With a mean-field microkinetic model on rev-vdW-DF2 (worse than guessing on published processes), we obtain for thermal ALD of RuAl on Al/Ru-terminated RuAl(110) from Ru(chd)(CO)3, then AlH3(N(CH3)3) (doses: 10 Pa for 2 s then 100 Pa for 10 s, with 5 s purges, chd: 1,3-cyclohexadiene) (remark: this model missed its lab check; growth from the precursor alone may be false; the model has no sink for the precursor's carbon, so any that stays limits growth; unlimited, CVD-like growth from an endless supply of gas, off the film's composition, with solid Al2O3 favoured; the co-reactant alone keeps depositing its own metal) a net growth per cycle of aluminum at a deposition temperature of 200 °C of 1.1e+07 atoms/nm² and a net growth per cycle of ruthenium at a deposition temperature of 200 °C of 2.2 atoms/nm². Calculations on thermal ALD of CuAl on Al/Cu-terminated η2-CuAl(001) (axes b < c < a) from [Cu(iPr-amd)]2, then AlI3, then H2 (doses: 10 Pa for 2 s then 100 Pa for 10 s then 100 Pa for 10 s, with 5 s purges, iPr-amd: N,N'-diisopropylacetamidinate) with a mean-field microkinetic model on optB88-vdW//rev-vdW-DF2 (worse than guessing on published processes) (remark: this model missed its lab check; growth from the precursor alone may be false; the precursor already loosens a ligand as it lands; the model has no sink for the precursor's carbon, so any that stays limits growth; no growth of CuAl, with solid C favoured; that may be false, as this functional puts deposition too far uphill; not yet steady) yield a net growth per cycle of aluminum at a deposition temperature of 200 °C of -0.031 atoms/nm² and a net growth per cycle of copper at a deposition temperature of 200 °C of -0.023 atoms/nm².